{"formula": "In- and Nb-codoped o-HfO2 (Pca2₁), In at 6.25% and Nb at 6.25% of the cation sublattice", "case": "zero pressure, single Hf28In2Nb2O64 SQS realization, uniform (no nucleation or domain walls) switching via Pbcm with through-plane O displacement past the cations", "xc": "DFT (r2SCAN)", "remark": "the same calculation in r2SCAN+rVV10 missed its lab check; real films switch at far lower fields", "intrinsic coercive field from the path's steepest slope (forward) [MV/cm]": 17.9, "intrinsic coercive field from the path's steepest slope (backward) [MV/cm]": 17.5}
{"formula": "wurtzite Al0.75Sc0.25N doped with 8.33% Y on the cation sites", "case": "biaxially strained (-1%) (0001) film, single Al32Sc12Y4N48 SQS, coherent polarization reversal through the layered hexagonal phase", "xc": "DFT (LDA)", "remark": "the same calculation in r2SCAN+rVV10 missed its lab check; real films switch at far lower fields", "intrinsic coercive field from the path's steepest slope (forward) [MV/cm]": 27.0, "intrinsic coercive field from the path's steepest slope (backward) [MV/cm]": 25.8}
{"formula": "Al-substituted polar orthorhombic HfO2 with Al on 6.25% of cation sites and 1.56% of the O sites vacant to compensate it", "case": "(001)-oriented film at -2% epitaxial strain, biaxial, one Hf30Al2O63 special quasirandom structure, uniform switching through the Pbcm phase, oxygen ions passing through the cation planes", "xc": "DFT-PBEsol", "remark": "the same calculation in r2SCAN+rVV10 missed its lab check; real films switch at far lower fields", "intrinsic coercive field from the path's steepest slope (forward) [MV/cm]": 17.8, "intrinsic coercive field from the path's steepest slope (backward) [MV/cm]": 14.9}
{"formula": "polar orthorhombic (Pca21) ZrO2 with Al on 6.25% of the cation sites and compensating vacancies on 1.56% of the O sites", "case": "(001) film at 0% biaxial strain, one quasi-random Zr30Al2O63 cell, uniform polarization reversal with oxygen crossing the cation planes, through Pbcm", "xc": "DFT (LDA)", "remark": "the same calculation in r2SCAN+rVV10 missed its lab check; real films switch at far lower fields", "intrinsic coercive field from the path's steepest slope (forward) [MV/cm]": 17.1, "intrinsic coercive field from the path's steepest slope (backward) [MV/cm]": 13.7}
{"formula": "polar orthorhombic (space group No. 29) ZrO2 co-substituted with Gd (6.25% of cation sites) and Sc (6.25% of cation sites) plus compensating O-site vacancies (3.12% of O sites)", "case": "zero pressure, single Zr28Gd2Sc2O62 SQS realization, uniform (no nucleation or domain walls) switching via Pbcm with through-plane O displacement past the cations", "xc": "DFT (LDA)", "remark": "the same calculation in r2SCAN+rVV10 missed its lab check; a more distorted form of the stress-free polar phase is lower; real films switch at far lower fields", "intrinsic coercive field from the path's steepest slope (forward) [MV/cm]": 16.6, "intrinsic coercive field from the path's steepest slope (backward) [MV/cm]": 17.1}
{"formula": "polar orthorhombic (Pca21) Hf0.5Zr0.5O2 with Sr on 6.25% of the cation sites and compensating vacancies on 3.12% of the O sites", "case": "stress-free, one quasi-random Hf15Zr15Sr2O62 cell, uniform polarization reversal with oxygen crossing the cation planes, through Pbcm", "xc": "r2SCAN+rVV10", "remark": "this method missed its lab check; real films switch at far lower fields", "intrinsic coercive field from the path's steepest slope (forward) [MV/cm]": 16.9, "intrinsic coercive field from the path's steepest slope (backward) [MV/cm]": 17.2}
{"formula": "polar Pca2₁ HfO2 with cation-site V and anion-site N fractions of 6.25% and 3.12% respectively", "case": "zero pressure, single Hf30V2O62N2 SQS realization, uniform (no nucleation or domain walls) switching via Pbcm with through-plane O displacement past the cations", "xc": "r2SCAN+rVV10", "remark": "this method missed its lab check; real films switch at far lower fields", "intrinsic coercive field from the path's steepest slope (forward) [MV/cm]": 16.8, "intrinsic coercive field from the path's steepest slope (backward) [MV/cm]": 16.7}
{"formula": "Er-substituted polar orthorhombic HfO2 with Er on 6.25% of cation sites and 1.56% of the O sites vacant to compensate it", "case": "σ = 0, one Hf30Er2O63 SQS supercell, coherent polarization reversal with polar/spacer layer exchange", "xc": "DFT-PBEsol", "remark": "the same calculation in r2SCAN+rVV10 missed its lab check; another path to the same state is lower; real films switch at far lower fields", "intrinsic coercive field from the path's steepest slope (forward) [MV/cm]": 16.8, "intrinsic coercive field from the path's steepest slope (backward) [MV/cm]": 14.5}